DFT results

[optB88-vdW] Ir-Cu compound IrCu [R-3m, No. 166]: ab-plane ρ × λ = 5.137 10⁻¹⁶ Ω m², bulk resistivity × MFP, c direction = 6.495 10⁻¹⁶ Ω m²
[GGA-PBEsol] Pt2AuZn [Pmm2], on the lattice of Pt2CuZn: average DOS within approximately ±0.2 eV of the Fermi level = 0.422 states/eV per atom, average Fermi velocity = 6.100 10⁵ m/s, free-carrier plasma energy averaged over all directions = 6.042 eV, direction-averaged ρλ = 10.10 10⁻¹⁶ Ω m²
[GGA-PBEsol] Rb2Li2SrP2 (rubidium lithium strontium phosphide) [R-3m, No. 166] (remark: without LO-TO splitting): highest-frequency Γ mode without LO–TO splitting = 357 cm-1
[r2SCAN+D3(BJ)] WVS2Se2 [P-6m2, No. 187]: formation energy = -0.90 eV/atom
[HISS] YZrP2 (yttrium zirconium phosphide) [P4/mmm, No. 123]: average DOS within approximately ±0.2 eV of the Fermi level = 0.262 states/eV per atom, average Fermi velocity = 8.861 10⁵ m/s
[r2SCAN meta-GGA] RbGeSbBr6 [P312, No. 149], -1% uniaxial strain along [0001] (remark: without LO-TO splitting): highest-frequency Γ mode without LO–TO splitting = 186 cm-1
[r2SCAN-L] CsCl-type NiMn, +4.5% uniaxial strain along [111]: average DOS within approximately ±0.2 eV of the Fermi level = 0.708 states/eV per atom, average Fermi velocity = 3.476 10⁵ m/s, near-E_F spin polarization = -53.86 %, largest atomic spin magnetic moment = 3.734 Bohr magnetons, strain energy E_s = 16.72 meV per atom, axial stress under uniaxial loading (tensile positive) = 9.794 GPa
[SevenNet-l3i5 (machine-learned potential)] MgFePt2 [P4/mmm] (remark: doubtful: it relaxed to a cell whose proportions differ from the given one's by over 8%): bulk modulus = 208 GPa
[rev-vdW-DF2] ZnCdHg2SeTe3 [Pmm2, No. 25]: Γ-point frequency of the computational cell's topmost phonon branch = 176.8 cm-1
[HSE06 hybrid DFT] YLuH4 (yttrium lutetium hydride) [P4/mmm, No. 123], 1 + 1 superlattice: average DOS within approximately ±0.4 eV of the Fermi level = 0.176 states/eV per atom, Hill shear modulus = 61.15 GPa, VRH Young's modulus = 149.5 GPa, isotropic Poisson ratio (VRH) = 0.222, longitudinal sound velocity v_l (polycrystalline) = 5.063 km s⁻¹, transverse elastic wave velocity in the polycrystal = 3.026 km s⁻¹
[r2SCAN meta-GGA] Hf2SnVSe8 (hafnium tin vanadium selenide) [P3m1, No. 156]: net spin moment = 0.08 Bohr magnetons per atom
[r2SCAN meta-GGA] Sr-Al-Zn-Ga compound SrAlZn2Ga [Imm2, No. 44]: atomic volume = 20.2 Å³ per atom
[PBE0] stannite Cu2CdSnS4: calculated energy band gap = 1.87 eV; vs observed: band gap = 1.39 eV (tetragonal)
[GGA-PBEsol] MgPbSn4SeS5 [Pm, No. 6]: calculated energy band gap = 0.00 eV
[HSE06 hybrid DFT] LiGaTe2 [P3m1]: calculated energy band gap = 0.32 eV; vs observed: LiGaTe2 (chalcopyrite, I-42d): band gap = 2.41 eV (single crystal, 298 K)
[GGA-PBEsol] MgCd4Se5 [R3m] (remark: without LO-TO splitting): highest-frequency Γ mode without LO–TO splitting = 294 cm-1
[r2SCAN meta-GGA] Ge8S3SeTe4 [R-3m, No. 166]: calculated smallest direct gap = 0.239 eV
[r2SCAN meta-GGA] Au2ZnSiS4 [Pmn21, No. 31], -2.4% biaxial strain in the (001) plane (remark: doubtful: two programs disagree under PBEsol): calculated smallest direct gap = 1.885 eV
[r2SCAN+SOC] BaSiF6 [R-3m], +3% uniaxial strain along [0001]: strain energy E_s = 3.947 meV per atom, axial stress under uniaxial loading (tensile positive) = 3.034 GPa
[GGA-PBEsol] Mo-Pt compound MoPt4 [I4/m, No. 87], -0.5% biaxial strain in the (001) plane: average DOS within approximately ±0.2 eV of the Fermi level = 0.902 states/eV per atom, strain energy E_s = 0.962 meV per atom, mean in-plane stress (negative in compression) = -2.070 GPa
[PBE0] Mg2SeTe [P3m1], +4.5% shear strain between [0001] and [1-100]: calculated energy band gap = 3.26 eV
[SevenNet-l3i5 (machine-learned potential)] YLuSi2O7 [C2, No. 5]: bulk modulus = 145 GPa
[MS2] FrBrCl [C2/m, No. 12]: electron effective mass = 1.32 m0
[r2SCAN meta-GGA] MgSb4O8 [P-1, No. 2]: lowest optical-branch frequency at the BZ center (negative for an imaginary mode) = -165.9 cm-1